Formula & Symmetry & Functional & Volume per atom [Å3/atom] \\
\hline
PbZnS2 & R-3m & PBEsol+D3(BJ) & 19.6 \\
cubic perovskite CsCdF3 & Pm-3m & SevenNet-0 (machine-learned potential) & 19.1 \\